| formula | theory | remark | energy change on swapping places with a surface atom [eV] |
|---|---|---|---|
| single Mo adatom on the Cu(100) surface whose outermost layer is one-quarter Ir | r2SCAN+rVV10 | the adatom is metastable, as it's lower once it enters or rearranges the surface; functionals disagree on its spin; the added element's arrangement is assumed | -0.973 |